Simulation summary

Q: What does HSE give for neutral lithium in an interstitial position (Li_i) in InGa7Sb8 (space group Pmm2) (supercell size: 32 atoms, reference: pure elements) (remark: doubtful: it includes the strain energy of another functional's geometry)?
A: The formation enthalpy is 0.25 eV.

Task: estimate the GGA-PBEsol result for a tin substitutional on gallium (Sn_Ga) (site 3 of 7) in Ga7P5Sb2 (space group Cm) (substitution level 1/21).
Answer: computed E_LUMO − E_HOMO 0.000 eV

Task: estimate the WC result for the (110) surface of Mg3RhAg2 (space group P4/mmm) (11.2 Å film).
Answer: density of electronic states g(E) within roughly 0.2 eV on either side of the Fermi level 0.373 states/eV per atom

Q: What does GGA-PBEsol give for a cobalt substitutional on palladium (Co_Pd) in TaPd2 (space group Immm) (substitution level 1/18)?
A: The density of electronic states g(E) within roughly 0.4 eV on either side of the Fermi level is 0.620 states/eV per atom.

Q: What does HSE give for Ti substituting for Sc in KNa2ScBr6 (space group R3) (1 in 4)?
A: The lattice parameter a is 7.438 Å, the c-axis lattice parameter is 20.22 Å, the average distance from the impurity site to the 6 nearest atoms is 2.609 Å and the per-atom volume change ΔV/V0 is -0.498 %.

Task: estimate the HSE06+D3(BJ) result for neutral hydrogen in an interstitial position (H_i) in TiHfTaSe6 (space group P3m1) (supercell size: 36 atoms, reference: pure elements) (remark: doubtful: it includes the strain energy of another functional's geometry).
Answer: formation enthalpy 0.77 eV

Task: estimate the r2SCAN+rVV10 result for Br substituting for Se (6-fold site) in CsCuZrSe3 (space group Cmcm) (1 in 18).
Answer: net spin magnetic moment per cell 1 Bohr magnetons and max. atomic spin moment ms 0.344 Bohr magnetons

Q: What does GGA-PBEsol give for TmS (space group Fm-3m)?
A: The heat of formation is -2.26 eV per atom.

Q: What does r2SCAN+SOC give for a neutral Zr vacancy (site 1 of 3) in HfZr3Sb2P2 (space group P3m1) (32-atom cell, from the pure elements) (remark: doubtful: it includes the strain energy of another functional's geometry)?
A: The formation enthalpy is 3.78 eV.

Q: What does AM05 give for Zn substituting for Ge in Nb2BGe (space group P63/mmc) (1 in 8)?
A: The density of electronic states g(E) within roughly 0.4 eV on either side of the Fermi level is 0.448 states/eV per atom.

Q: What does r²SCAN give for a sheet of Pt3Se4Te2?
A: The lattice parameter a is 3.798 Å, the cell length b is 19.72 Å and the separation of the outermost nuclei along the surface normal is 2.866 Å.

Q: What does GGA-PBEsol give for Ir4BiAs3S4 (space group R3)?
A: The bulk modulus B0 is 175 GPa.

Task: estimate the GGA-PBEsol result for an aluminum substitutional on tin (Al_Sn) in ZnSnGe2O7 (space group C2) (substitution level 1/4).
Answer: net spin magnetic moment per cell 0.999 Bohr magnetons and max. atomic spin moment ms 0.096 Bohr magnetons

Q: What does r2SCAN+rVV10 give for a (10-10)-oriented surface of Cu2FeAlO4 (space group P-3m1) (12.2-Å-thick slab)?
A: The magnetic moment per atom is 0.62 μ_B/atom.

Task: estimate the HSE result for Fe5Sb2As2 (space group Imm2) (remark: doubtful: it includes the strain energy of another functional's geometry).
Answer: heat of formation 0.04 eV per atom

Task: estimate the HSE result for a tantalum substitutional on zirconium (Ta_Zr) in Hf3Zr2Ge3 (space group P63/mcm) (substitution level 1/8).
Answer: density of electronic states g(E) within roughly 0.4 eV on either side of the Fermi level 0.371 states/eV per atom

Q: What does HSE give for neutral antisite nickel on the scandium sublattice (Ni_Sc) in ScNiF5 (space group C2/c) (28-atom host supercell) (remark: not the ground state)?
A: The computed largest Eg near the Fermi energy is 4.396 eV, the computed E_LUMO − E_HOMO is 0.000 eV, the net spin magnetic moment per cell is 11 Bohr magnetons and the max. atomic spin moment ms is 1.942 Bohr magnetons.

Task: estimate the HSE12s result for a (110)-oriented surface of AgCuSn (space group F-43m) (6.4-Å-thick slab).
Answer: computed bandgap energy 0.00 eV

Q: What does r²SCAN give for neutral carbon in an interstitial position (C_i) in Th7Te12 (space group P-6) (Te-rich environment, 38 atoms per supercell)?
A: The formation enthalpy is 0.19 eV.

Task: estimate the HSE result for a (100)-oriented surface of BaIrRhP2 (space group I-4m2) (7.8-Å-thick slab) (remark: doubtful: it includes the strain energy of another functional's geometry).
Answer: E_surf 0.89 J/m2

Task: estimate the r²SCAN result for a neutral aluminum monovacancy (V_Al) (site 1 of 3) in YGaAl6N8 (space group P-42m) (32-atom host supercell) (remark: doubtful: the cell, or its vacuum, may be too small for this result).
Answer: average nearest-neighbor outward relaxation at the defect site 0.591 Å and max. displacement of host atoms 0.999 Å

Task: estimate the r²SCAN result for a (100)-oriented surface of Ta2Mo (space group C2/m) (4.0-Å-thick slab).
Answer: mean nearest-neighbour (NN) spacing 2.527 Å, height difference between the highest and lowest nuclei in the film 2.463 Å and min. internuclear distance 2.318 Å

Task: estimate the GGA-PBEsol result for Cu3Al4 (space group R3m) (remark: without LO-TO splitting).
Answer: ω_max(Γ) 313 1/cm

Task: estimate the BEEF-vdW result for a (010)-oriented surface of MgZn2O3 (space group Cc) (9.6-Å-thick slab).
Answer: electron affinity χ 4.00 eV

Task: estimate the r²SCAN result for a neutral native selenium interstitial (Se_i) in Pb3SnSSe3 (space group Amm2) (supercell size: 32 atoms, reference: pure elements).
Answer: formation enthalpy 1.39 eV

Task: estimate the HSE result for a (110)-oriented surface of Rh2ZnGe (space group P4/mmm) (6.4-Å-thick slab).
Answer: E_vac − EF 4.62 eV

Q: What does HSE give for PuPt2Si2 (space group P4/nmm) (remark: not the ground state)?
A: The magnetic moment per atom is 1.08 μ_B/atom.

Task: estimate the GGA-PBEsol result for Ge substituting for As in Sc5Co2As (space group Fmmm) (1 in 4).
Answer: density of electronic states g(E) within roughly 0.4 eV on either side of the Fermi level 1.031 states/eV per atom

Q: What does MS0 give for a silicon substitutional on tungsten (Si_W) in WAl12 (space group Im-3) (substitution level 1/4) (remark: doubtful: it includes the strain energy of another functional's geometry)?
A: The substitution energy is 2.69 eV.

Task: estimate the WC result for Co4Fe3Ni (space group P-6m2).
Answer: computed bandgap energy 0.00 eV

Task: estimate the GGA-PBEsol result for a (100)-oriented surface of Y4CSn2 (space group I4/mmm) (9.5-Å-thick slab).
Answer: computed bandgap energy 0.00 eV

Q: What does r2SCAN+rVV10 give for a nickel substitutional on palladium (Ni_Pd) in SrCa2Pd2 (space group P4/mbm) (substitution level 1/12)?
A: The substitution energy is 1.58 eV.